{"compound": "monoclinic HfO2", "space_group": "P21/c", "system": "Se on O's site, on the O site with 3 Hf neighbours at a mean 2.08 Å, net spin 0 μB at charge +4 and 1 μB at charge +3, in a metastable form at charge +4", "method": "r2SCAN", "remark": "it has rearranged away from the named sites; one charge is never the lowest (negative U)", "mass-weighted atomic displacement between the relaxed +4 and +3 charge states [amu^½ Å]": 4.57, "largest atomic displacement between the +4 and +3 charge states [Å]": 0.47}
{"compound": "Si-I", "system": "Zn–B complex (Zn_{Si}–B_{Si}), net magnetization 1 μB (q = 0), 0 μB (q = -1)", "method": "HSE06", "remark": "the spin is unsure", "mass-weighted atomic displacement between the relaxed 0 and -1 charge states [amu^½ Å]": 1.28, "largest atomic displacement between the 0 and -1 charge states [Å]": 0.08}
{"compound": "C", "space_group": "Fd-3m", "system": "substitutional F atom, net magnetization 1 μB (q = 0), 2 μB (q = -1)", "method": "r2SCAN", "remark": "may be a broken-symmetry spin state", "mass-weighted atomic displacement between the relaxed 0 and -1 charge states [amu^½ Å]": 0.37, "largest atomic displacement between the 0 and -1 charge states [Å]": 0.06}
{"compound": "β-Si₃N₄", "system": "substitutional Rh on the Si site, net magnetization 1 μB (q = -4), 0 μB (q = -5)", "method": "HISS", "remark": "an unsure charge correction", "mass-weighted atomic displacement between the relaxed -4 and -5 charge states [amu^½ Å]": 2.72, "largest atomic displacement between the -4 and -5 charge states [Å]": 0.24}
{"compound": "InGaZnO₄", "space_group": "P2/m", "system": "vacancy–Li complex (v_{In}–Li_{Zn}), cations ordered, In site, first shell of 6 O with mean distance 2.19 Å, m_tot = 2 μB at q = 0 and 1 μB at q = -1", "method": "r2SCAN", "remark": "the same atoms are lower as another defect", "mass-weighted atomic displacement between the relaxed 0 and -1 charge states [amu^½ Å]": 1.72, "largest atomic displacement between the 0 and -1 charge states [Å]": 0.11}
{"compound": "wurtzite AlN", "system": "missing N atom, net magnetization 0 μB (q = +1), 1 μB (q = 0)", "method": "HISS", "mass-weighted atomic displacement between the relaxed +1 and 0 charge states [amu^½ Å]": 1.78, "largest atomic displacement between the +1 and 0 charge states [Å]": 0.14}
{"compound": "α-Al₂O₃", "system": "substitutional S on the O site, total magnetization (μB): 1 for q = +3, 0 for q = +2, metastable minimum for q = +2", "method": "HISS", "remark": "it has rearranged away from the named sites; one charge is never the lowest (negative U)", "mass-weighted atomic displacement between the relaxed +3 and +2 charge states [amu^½ Å]": 6.78, "largest atomic displacement between the +3 and +2 charge states [Å]": 0.80}
{"compound": "4H-SiC", "system": "substitutional Cu on the Si site, Si_h site, net magnetic moment 3 μB when the charge is 0 and 2 μB when it is -1", "method": "HISS", "mass-weighted atomic displacement between the relaxed 0 and -1 charge states [amu^½ Å]": 0.82, "largest atomic displacement between the 0 and -1 charge states [Å]": 0.06}